Computed values

Within RPBE, S diffusion along the Σ13 (320)[001] symmetric tilt grain boundary in fcc Cu (remark: the same calculation in r2SCAN missed its lab check) is found to have a [001] diffusion activation energy, migration plus any defect formation of 0.70 eV and a [2-30] diffusion activation energy, migration plus any defect formation of 1.21 eV.
Within GGA-PBEsol, intergranular diffusion of niobium along the Σ3(112)[1-10] symmetrical tilt boundary of bcc molybdenum (remark: the same calculation in r2SCAN missed its lab check) is found to have a [1-10] diffusion activation energy, migration plus any defect formation of 3.97 eV, a [11-1] diffusion activation energy, migration plus any defect formation of 3.83 eV, an activation energy difference relative to bulk diffusion, along the easiest direction of -0.42 eV and an E_a,gb(min) − E_a,bulk + ΔE_seg of -0.37 eV.